Simulation summary

formula	case	functional	remark	energy change on adsorption of the intact molecule (negative if bound) [eV]
amorphous SiO2 with 4.1 OH per nm²	HfCl4 adsorbed on a full inhibitor layer of (tert-butyl)(dimethylamino)dimethylsilane (bound by SiMe2(tBu)(NMe2) + H* → SiC6H15* + C2H7N; 2.1 per nm²), less one molecule per cell,, 1.45 nm² cell	r2SCAN+rVV10	not checked against measurements; one patch of a glass that a learned potential made; the slab has a lower form	-1.16
bare W(110) slab	MoCl5 adsorbed on a full inhibitor layer of acetone (bound by acetone → C3H5O* + ½ H2; 4.7 per nm²), less one molecule per cell,, supercell area of 1.48 nm²	rev-vdW-DF2//r2SCAN+rVV10	not checked against measurements; the inhibitors move aside, over an unknown barrier	-2.56